DFT results

TaPtS4, sheet; r²SCAN (remark: doubtful: the cell and its end members may not have kept one structure); alloy formation energy referenced to the corresponding TaS$_2$ and PtS$_2$ sheets: 115.6 meV/atom